DFT results

AgK2 (P63/mmc, #194) was studied in r2SCAN+rVV10, where its formation energy equals 0.21 eV per atom.
The (111) surface plane of Ba2FeO6W (Fm-3m, #225) was studied in r2SCAN meta-GGA, where its surface energy equals 0.88 J/m².
Within r2SCAN meta-GGA, NaBa3TaO6 (R-3c) is found to have a volume of 16.6 Å³ per atom.
hexagonal perovskite Ba5O15Ta4 (ion: Li, by: interstitial, directions: 1) was studied in HSE06 (on a learned potential's structures, which DFT didn't relax again where its forces were small, with any size correction from that potential's own relaxations, and in HSE06's lattice), where its migration barrier for interstitial Li along the easiest path, by HSE06 equals 1.97 eV.
Ti5Re3OsPd (Pm) was studied in r2SCAN meta-GGA, where its bulk modulus equals 227 GPa.
Within r2SCANh, Mg6Nb5O21P (P1, #1) is found to have a density of 3.97 g/cm³ and an energy above competing phases of 63 meV/atom.
Ca3Li4N6Si2 (C2/m, #12) was studied in r2SCAN meta-GGA, where its calculated least direct gap equals 2.84 eV.
Na12O17V4 (P1, #1) was studied in r2SCAN meta-GGA, where its density equals 2.64 g/cm³, its energy above competing phases equals 25 meV/atom and its cohesive energy equals 4.67 eV/atom.
B8Cd4PbZr5 (R3m, #160) was studied in r2SCAN meta-GGA, where its shear modulus equals 80 GPa and its Young's modulus equals 196 GPa.
Within r2SCAN meta-GGA, the (110) surface of InAlTe2 (I4/mcm) (remark: may be polar) is found to have a surface energy of 0.40 J/m².
Within r2SCAN meta-GGA, Si8Ta5 (P4/mbm, #127) is found to have a formation energy of -0.24 eV per atom.
BeO4Sr3 (Pbcm, #57) was studied in r2SCAN+rVV10, where its formation energy equals -2.99 eV per atom.
spinel Cr2S4Zn (Fd-3m, #227) was studied in HSE06 hybrid DFT, where its calculated least direct gap equals 1.81 eV.
Within r2SCAN meta-GGA, NaPd6Ta (P4/mmm, #123) is found to have a formation energy of -0.34 eV per atom.
Within r2SCAN meta-GGA, CHf2N (I41/amd, #141) is found to have a formation energy of -1.57 eV per atom.
antiperovskite AuCa3N was studied in GGA-PBEsol, where its formation energy equals -0.78 eV per atom.
Within r2SCAN meta-GGA, C5NbZr4 (I4/mmm, #139) is found to have a net magnetic moment of 0.00 μB per atom.
C2InNb3 (P63/mmc, #194) was studied in r2SCAN meta-GGA, where its bulk modulus equals 199 GPa.
Within r2SCAN meta-GGA, BCo4Ge (Pnma, #62) is found to have a volume of 10.3 Å³ per atom.
Within r2SCAN meta-GGA, As7Pa3Y4 (I4/mmm, #139) is found to have a calculated band gap of 0.00 eV.
Cd5STe4 (R3m, #160) was studied in r2SCAN+rVV10, where its density equals 5.62 g/cm³, its energy above competing phases equals 32 meV/atom and its cohesive energy equals 2.50 eV/atom.
Within HSE06 hybrid DFT, K2NbO6Ta (Amm2, #38) is found to have a formation energy of -2.67 eV per atom.
GeSi5Ta3 (C2, #5) was studied in r2SCAN meta-GGA, where its bulk modulus equals 191 GPa.
The (103) surface plane of SnZr2 (Pnma, #62) was studied in r2SCAN meta-GGA, where its work function equals 3.69 eV.